Calculated properties

compound  symmetry  case  method  remark  density of states N(E) averaged over approximately E_F ± 0.4 eV [states/eV per atom]
Ba2MgAu4Ge3  C222  -  optB88-vdW  -  0.441
CsCl-type PdAl  -  Li_{Al}, site fraction 1/16  PBEsol  -  0.325
Pt3Cu2In  C2/m  Pd_{Pt} (next to 6 Cu, 2 In and 4 Pt), site fraction 1/18  HSE12s  -  0.250
MgZr2As2  P4/mbm  W_{Zr}, site fraction 1/12  HSE06  -  0.365
TiPdSi  P-62m  Ta_{Ti}, site fraction 1/9  r²SCAN  -  0.530
Fe2Hf3Si4  C2/m  V_{Fe}×, 36-atom host supercell  HISS  -  0.287
Y6RhIn2  P-62m  V_{Y}× (13-fold site), 27-atom host supercell  PBEsol  -  1.258
PbTe2  I4/mcm  P_{Te}, site fraction 1/16  rSCAN  -  0.243
YNi4Sn6  I-42m  -  optPBE-vdW  -  0.562
PtIn6  P4/mmm  neutral In vacancy (site 1 of 3), 28-atom cell  r2SCAN+SOC  -  0.441
Mg3NiIn3Ge2  P31m  -  HSE06  -  0.234
ordered NbW0.5Mo0.5Si4  Cmm2  -  PBEsol  -  0.264
La2PdAs2  P6_3/mmc  -  r2SCAN+SOC  -  0.214
RhNiSi2  P4mm  Ge_{Si} (next to 4 Ni, 2 Rh and 4 Si), site fraction 1/16  SG4  -  0.392
Si3GeSn2  P3m1  -  r2SCAN+rVV10  -  0.161
Ga2SbS4  I4/m  Ge_{Sb}, site fraction 1/4  PBEsol  doubtful: the average over energy may be far from the value at the Fermi level itself, and can even change the other way  0.310